r²SCAN predicts that Sc4Au3In (space group R-3m) has a density of states at the Fermi energy including spin-orbit interaction of 0.61 per eV per atom.
r²SCAN predicts that Cu2TiSb (space group P4/mmm) has a ħω_p (intraband, unscreened) of 4.32 eV, a minimum unscreened ħω_p over polarizations of 3.63 eV, a lowest plasmon energy ħω_pl of 15.83 eV, a solar absorptivity of the opaque material of 49 %, a luminous transmittance T_lum for a 10 nm thin film of 29 % and a width of the energy range where the principal components of Re ε differ in sign of 0.00 eV.
r2SCAN+rVV10 predicts that La6AlTe5 (space group C2/m) has a calculated energy gap of 0.00 eV.
r2SCAN+rVV10 predicts that Sc(ClO4)2(OH)·H2O (space group P21/c) has a formation energy per atom of -0.91 eV/atom.
r²SCAN predicts that Hf4ZnAlC2 (space group P-6m2) has a reflectivity at 450 nm of 39 %, a reflectivity at 550 nm of 39 %, a reflectivity at 633 nm of 50 % and a reflectivity at 650 nm of 52 %.
r2SCAN+rVV10 predicts that C12H18N6O (space group C2/c) has an O-site V_zz of -13.1 ×10²¹ V/m², an EFG asymmetry parameter η at the O site of 0.86, a magnitude of C_Q(O) of 8.14 MHz and a highest nuclear quadrupole resonance frequency of oxygen of 2.20 MHz.
r²SCAN gives HoCuAl (space group P-62m) an elastic shear modulus of 45.6 GPa, a modulus of elasticity of 117 GPa, a Poisson's ratio of 0.29, a density of 7.61 g cm⁻³, a B of 91.6 GPa and a universal elastic anisotropy index of 0.92.
r2SCAN+rVV10 shifted to the HSE06 gap gives Tl2Y2TiS6 (space group C2/m) a refractive index along a* (λ = 589 nm) of 3.00, a n_b(589 nm) of 3.25 and a refractive index n_c at 589 nm of 3.46.